According to r²SCAN, Nd5NSe4 [P-1] has a volume of 24.7 Å³ per atom.

At the r²SCAN level, W19KN30 [P-6] shows a volume of 11.7 Å³ per atom.

At the r²SCAN level, Bi2CrGeO8 [P21/m] shows a volume of 15.0 Å³ per atom.

At the r²SCAN level, ReIr3Al5 [Cmmm] shows a volume of 13.6 Å³ per atom.

According to r2SCAN+rVV10, LaSnAsO [P-3m1] has a volume of 22.6 Å³ per atom.

At the r²SCAN level, Y4N2Te3 [Pnna] shows a volume of 26.0 Å³ per atom.

According to r²SCAN, PdTa6Te [P21/m] has a volume of 19.0 Å³ per atom.

At the r2SCAN+rVV10 level, KLaCo3Ge3 [P4/nmm] shows a volume of 18.9 Å³ per atom.

At the r²SCAN level, Ga2Si3O9 [P-1] shows a volume of 8.5 Å³ per atom.

According to r2SCAN+rVV10, Cs2PbC14Bi6 [P-3] has a volume of 21.5 Å³ per atom.

At the r²SCAN level, Ti12HfGe11O48 [Cmmm] shows a volume of 10.1 Å³ per atom.

According to r²SCAN, V11IrMg6O36 [Cm] has a volume of 11.2 Å³ per atom.